Calculated properties

Within r²SCAN, the barium manganese arsenide BaMn4As3 (P4/mmm) is found to have a V/N of 21.1 Å³/atom. Y2TeSe2 (Immm) was studied in HSE, where its E_form equals -1.99 eV atom⁻¹. intermetallic Pt4CuAl3 (Im-3m) was studied in r²SCAN, where its E_form equals -0.83 eV atom⁻¹. KAg6F3 (R-3m) (no spin) was studied in r²SCAN, where its V/N equals 18.0 Å³/atom.